First-principles data

PBEsol on HSE06 geometries gives the magnesium-chlorine pair (Mg$_{\mathrm{Zr}}$–Cl$_{\mathrm{O}}$) in m-zirconium dioxide (charge -2, spin 1/2, on the O site with 3 Zr at a mean 2.09 Å, about C1 symmetry, nucleus: Zr with 7 O at 2.05 to 2.29 Å, 3.29 Å from the atom with the most spin) (remark: hardly checked against measurements for such a metal; much of the isotropic part may be the PAW potential's error; the isotropic part is numerically unsure by about 3 MHz; the orbital term is left out, and may be large; the isotropic part lacks core polarization) a ⁹¹Zr isotropic hyperfine coupling constant of 6.89 MHz.